{"compound": "AlPtLaSi₂", "space_group": "I4mm, no. 107", "method": "PBEsol", "N(E) within ~0.2 eV of EF [states/eV per atom]": 0.363, "Voigt–Reuss–Hill shear modulus [GPa]": 55.22, "VRH-averaged elastic modulus E [GPa]": 143.2, "elastic stiffness coefficient c11 [GPa]": 180.7, "elastic stiffness coefficient c12 [GPa]": 72.40, "elastic stiffness coefficient c13 [GPa]": 88.11}
{"compound": "Au2AgZn", "space_group": "P4/mmm", "method": "HSE06", "N(E) within ~0.2 eV of EF [states/eV per atom]": 0.229, "⟨vF⟩ [10⁵ m/s]": 13.30}